At the BEEF-vdW level, orthorhombic Ti<sub>2</sub>RuCoSi<sub>2</sub> [Pmn2<sub>1</sub>, #31] (remark: doubtful: it includes the strain energy of another functional's geometry) shows a formation energy of -0.8 eV per atom.

At the r2SCAN+SOC level, rhombohedral VMo<sub>2</sub>C<sub>2</sub> (11-20) [R-3m, #166] (5.9 Å thick) (remark: doubtful: it includes the strain energy of another functional's geometry) shows a surface energy of 3.0 J/m².

At the SCAN+rVV10 level, Ba incorporated on the Cs sublattice in hexagonal CsCaAt<sub>3</sub> [P6<sub>3</sub>/mmc, #194] (1 of 6 replaced) (remark: doubtful: the moment doesn't fit the electron count, so bands are partly filled on this k-mesh) shows a net spin moment of the cell of 0.750 μB and a largest spin moment on one atom of 0.085 μB.

At the r²SCAN level, a neutral Li interstitial in In8PAs6Sb [Fmm2] (32-atom cell, from the pure elements) (remark: doubtful) shows a formation energy of -0.3 eV.